Simulation summary

GeSi2C2Sn (#186), neutral vacant Ge site (VGe), relative to the pure elements, supercell of 36 atoms
functional: HSE06 hybrid DFT
remark: doubtful: it includes the strain energy of another functional's geometry
defect formation energy: 0.65 eV

PdAu3In3Sn3 (P3m1), neutral Au vacancy (next to 1 Au, 1 In and 6 Sn), 30-atom cell, from the pure elements
functional: HSE06 hybrid DFT
remark: doubtful: it includes the strain energy of another functional's geometry
defect formation energy: 1.09 eV